a (100)-oriented double perovskite Cs₂KTbCl₆ surface (terminated by half a plane of Cs over Cl) was studied in r2SCAN+rVV10, where its surface relaxation Δz of the outer Cs atoms (relative to the slab center, outward positive) equals -0.75 Å.